DFT results

Q: What does r2SCAN give for Nb$_{2}$V$_{2}$C$_{3}$N (space group R$\bar{3}$m, no. 166)?
A: The crystallographic density D$_{x}$ is 7.008 g/cm³, the mean nearest-neighbor separation is 2.126 angstrom, the cell parameter a is 3.044 angstrom, the c is 29.91 angstrom and the average Nb-site bond length (6 nearest neighbors) is 2.207 angstrom.

Task: estimate the r2SCAN result for FeNb2Ga2 (space group P4/mbm).
Answer: crystallographic density D$_{x}$ 8.053 g/cm³, mean nearest-neighbor separation 2.508 angstrom, cell parameter a 6.554 angstrom, c 3.659 angstrom and average Nb-site bond length (6 nearest neighbors) 2.675 angstrom